{"compound": "amorphous phase of GeSe2", "system": "one N2 molecule, at one cell's bottleneck, centred 2.51 Å from the nearest atom of the undisturbed glass, closest contact N to Se 2.97 Å", "method": "rev-vdW-DF2 on r2SCAN+rVV10 geometries", "remark": "not checked against measurements; a learned potential made the glass", "barrier to permeation (highest point of the easiest path through the glass, relative to the free gas) [eV]": 0.68, "barrier to diffusion (highest point of the easiest path through the glass, relative to the lowest site) [eV]": 0.91}